At the GGA-PBEsol level, the (010) facet of NSSc4 in #12 (8.4 Å slab) shows a surface energy γ of 1.59 J/m2.
At the GGA-PBEsol level, the (100) facet of EuIn4 in #12 (11.1 Å slab) shows a surface energy γ of 0.66 J/m2.
At the HSE06 hybrid DFT level, the (10-10) facet of InSbTe2 in #166 (5.1 Å slab) (remark: doubtful: it includes the strain energy of another functional's geometry) shows a surface energy γ of 0.18 J/m2.
According to r2SCAN meta-GGA, the (010) surface of Rb2AgTaS4 in Fddd (6.8 Å film) has a surface energy γ of 0.20 J/m2.
According to HSE06 hybrid DFT, the (11-20) facet of Co5Fe3 in #156 (6.1 Å slab) (remark: doubtful: it includes the strain energy of another functional's geometry) has a surface energy γ of 0.90 J/m2.
According to SCC-DFTB (tight binding), the (311) surface of Ag in Fm-3m (12.2 Å film) has a surface energy γ of 1.21 J/m2. Experiment gives Ag (Fm-3m) a mean surface energy of 1.14 J/m² (crystal-vapor).
At the HISS level, the (100) facet of As3Ga4InP2 in #119 (8.0 Å slab) (remark: doubtful: it includes the strain energy of another functional's geometry) shows a surface energy γ of 0.78 J/m2.
At the LDA+U level, the (0001) surface of PuCl3 in P63/m (4.2 Å film) shows a surface energy γ of 0.22 J/m2.
According to HSE06 hybrid DFT, the (110) facet of AsBSi2 in #122 (7.2 Å slab) (remark: doubtful: it includes the strain energy of another functional's geometry) has a surface energy γ of 1.72 J/m2.
According to BLYP, the (11-20) surface of IrCo4Ni3 in P3m1 (6.3 Å film) (remark: doubtful: it includes the strain energy of another functional's geometry) has a surface energy γ of 1.92 J/m2.
At the HSE06 hybrid DFT level, the (110) facet of AlMnPt2 in #123 (16.1 Å slab) (remark: not the ground state; doubtful: it includes the strain energy of another functional's geometry) shows a surface energy γ of 1.61 J/m2.
At the LAK level, the (001) facet of H4K2Mg in #139 (20.1 Å slab) (remark: doubtful: it includes the strain energy of another functional's geometry) shows a surface energy γ of 0.17 J/m2.
According to WC, the (0001) facet of Cu2Ni2Ru in #166 (10.2 Å slab) (remark: doubtful: it includes the strain energy of another functional's geometry) has a surface energy γ of 1.91 J/m2.
According to PET-MAD-S 1.6 (machine-learned potential), the (100) facet of Cu2Se3Si in #44 (11.7 Å slab) has a surface energy γ of 0.23 J/m2.
According to MACE-MPA-0 (machine-learned potential), the (11-20) facet of I2RbTl in #160 (7.4 Å slab) has a surface energy γ of 0.15 J/m2.
At the PET-MAD-S 1.6 (machine-learned potential) level, the (001) facet of Ir2SiZr in #63 (10.3 Å slab) shows a surface energy γ of 2.98 J/m2.
At the GGA-PBEsol level, the (10-11) facet of GaMg3 in #166 (10.4 Å slab) (remark: doubtful: the cells may differ in a second way, such as a distortion that only some of them made, so their differences needn't come from the stated change) shows a surface energy γ of 0.69 J/m2.
According to EAM (force field), the (100) surface of PtPd3Ni4 in I4/mmm (7.5 Å film) has a surface energy γ of 1.83 J/m2.
At the DFT-LDA level, the (001) facet of O4SnZr in #15 (5.7 Å slab) (remark: doubtful: it includes the strain energy of another functional's geometry) shows a surface energy γ of 1.84 J/m2.
At the DFT-LDA level, the (100) facet of Mo2NiRu in #139 (3.8 Å slab) (remark: doubtful: it includes the strain energy of another functional's geometry) shows a surface energy γ of 3.26 J/m2.
At the SCAN+rVV10 level, the (110) facet of InPt2Sc in #123 (12.1 Å slab) (remark: doubtful: it includes the strain energy of another functional's geometry) shows a surface energy γ of 1.18 J/m2.
At the revTPSS level, the (110) facet of rock-salt SeSn in #225 (6.3 Å slab) shows a surface energy γ of 0.49 J/m2.
According to HSE06 hybrid DFT, the (010) facet of Ge2NiSr2 in #12 (8.6 Å slab) (remark: doubtful: it includes the strain energy of another functional's geometry) has a surface energy γ of 0.82 J/m2.
According to HSE06 hybrid DFT, the (001) facet of Ba2IrO3 in #71 (13.3 Å slab) (remark: doubtful: it includes the strain energy of another functional's geometry) has a surface energy γ of 0.46 J/m2.